At the r²SCAN level, In2Rb2SiGe3O12 [P1] shows a ΔHf of -2.1 eV atom⁻¹.

According to PBEsol+SOC, Mg3TiIr4 [P4/mmm] (remark: doubtful: it includes the strain energy of another functional's geometry) has a ΔHf of -0.5 eV atom⁻¹.

According to PBEsol, CuNi2Hf [I-4m2] has a ΔHf of -0.4 eV atom⁻¹.

According to r²SCAN, Sn2GeSi [P-4m2] has a ΔHf of 0.1 eV atom⁻¹.

According to r²SCAN, SrZn2Ge2 [P-3m1] has a ΔHf of -0.2 eV atom⁻¹.

At the rSCAN level, KBr3 [R-3m] shows a ΔHf of -1.1 eV atom⁻¹.

According to HSE06, KLuIn2Br6 [R3] has a ΔHf of -1.5 eV atom⁻¹.

At the r²SCAN level, SiGe [Iba2] shows a ΔHf of 0.2 eV atom⁻¹.

At the PBEsol level, MoHf3Si2 [Cmmm] shows a ΔHf of -0.5 eV atom⁻¹.

According to SevenNet-l3i5 (machine-learned potential), Sn2Ti5Zr [I4/mmm] has a ΔHf of -0.3 eV atom⁻¹.

At the LDA level, Cu2MgSiS3Se [Cm] shows a ΔHf of -0.7 eV atom⁻¹.

At the r²SCAN level, In2GaBP4 [Pmm2] shows a ΔHf of -0.2 eV atom⁻¹.